DFT results

low quartz (SiO₂), complex of the Na interstitial and substitutional Ga on the Si site, charge +1, spin 1/2, about C1 symmetry, nucleus: Na with 6 O at 2.18 to 2.58 Å, part of the defect, 3.47 Å from the atom with the most spin | PBEsol on HSE06 geometries (remark: HSE06, which gave the structure, may spread the hole too far) | ²³Na nuclear quadrupole coupling constant -5.15 MHz | Voronoi spin population of the atom 0.000 electrons
periclase (MgO), complex of an O-site vacancy and substitutional Na on the Mg site, charge 0, spin 1/2, about C4v symmetry, nucleus: Na with 5 O at 2.21 to 2.22 Å, part of the defect, 4.27 Å from the atom with the most spin | PBEsol on HSE06 geometries | ²³Na nuclear quadrupole coupling constant 4.13 MHz | Voronoi spin population of the atom 0.103 electrons